Calculated properties

## cubic In$_{2}$O$_{3}$, nearest-neighbor F$_{\mathrm{i}}$–Ge$_{\mathrm{In}}$ pair, charge +1, spin 1/2, on the In site with 6 O at a mean 2.18 Å, about C1 symmetry, nucleus: In with 6 O at 2.12 to 2.31 Å, 4.45 Å from the atom with the most spin
DD-PBE0 on HSE06 geometries results
remark: a lower, rearranged state exists
indium-115 quadrupole coupling constant eQV_zz/h: 177 MHz
net spin within the atom's Voronoi cell: 0.002 electrons

## InGaZnO$_{4}$ (P2/m, #10), nearest-neighbor v$_{\mathrm{Zn}}$–Sn$_{\mathrm{Ga}}$ pair, Ga and Zn ordered in rows, charge 0, spin 1/2, about C1 symmetry, nucleus: In with 6 O at 2.13 to 2.22 Å, 2.22 Å from the atom with the most spin, the higher in isotropic coupling's size of 2 such
DD-PBE0 on HSE06 geometries results
remark: this charge is never the stable one
indium-115 quadrupole coupling constant eQV_zz/h: 195 MHz
net spin within the atom's Voronoi cell: -0.005 electrons